Calculated properties

formula	case	functional	remark	molecular adsorption energy (negative if bound) [eV]
bare Ru(0001)	methoxo(methyl)bis(methylcyclopentadienyl)hafnium adsorbed, 1.01 nm² cell	rev-vdW-DF2//r²SCAN+rVV10	this method missed its lab check on desorption; crowded by its periodic images; the adsorbed molecule has a nearly broken bond	-1.85
methylated amorphous SiO2 with 2.8 × 10¹⁴ Si-CH3/cm² and 1.4 × 10¹⁴ OH/cm² (SiOCH model)	(diethylamino)trimethylsilane adsorbed, 1.45 nm² cell	rev-vdW-DF2//r²SCAN+rVV10	not checked against measurements; one patch of a glass that a learned potential made; the slab may have a lower form	-0.82
amorphous HfO2 with 6.7×10¹⁴ OH/cm²	(1-ethyl-1,4-cyclohexadiene)(ethylbenzene)ruthenium adsorbed, 1.19 nm² cell	ωB97M-V//r²SCAN+rVV10	not checked against measurements; crowded by its periodic images; one patch of a glass that a learned potential made	-1.55
(2×1) oxygen-covered W(110) surface (½ ML in threefold sites)	MoF6 adsorbed, 1.13 nm² cell	r²SCAN+rVV10	not checked against measurements; includes a rearrangement of the surface	-1.91
clean (111) facet of Cu	tetrakis(dimethylamido)hafnium adsorbed on a full inhibitor layer of butylphosphonic acid (bound by BuPO3H2 → PC4H10O3* + ½ H2; 5.4 per nm²), less one molecule per cell,, 1.48 nm² cell	r²SCAN+rVV10	not checked against measurements; the reference layer relaxed to a lower form	-0.55
amorphous Al2O3 with 7.2×10¹⁴ OH/cm²	MoCl5 adsorbed on a full inhibitor layer of butylsilane (bound by SiH3(nBu) + H* → SiC4H11* + H2; 2.7 per nm²), less one molecule per cell,, 1.11 nm² cell	optB88-vdW//r²SCAN+rVV10	not checked against measurements; one patch of a glass that a learned potential made; the slab has a lower form	-1.35
β-Si3N4(0001) surface with OH and NH densities of 6.0 and 6.0 nm⁻², respectively	(ethylcyclopentadienyl)(pyrrolyl)ruthenium adsorbed, 1.50 nm² cell	ωB97M-V//r²SCAN+rVV10	not checked against measurements; the slab has a lower form	-1.07
bare (100) face of TiN	(benzene)(1,3-cyclohexadiene)ruthenium adsorbed on a full inhibitor layer of acetylacetone (enol) (bound by Hacac → C5H7O2* + ½ H2; 3.4 per nm²), 1.78 nm² cell	optB88-vdW//r²SCAN+rVV10	not checked against measurements; its electronic state is in doubt	-0.76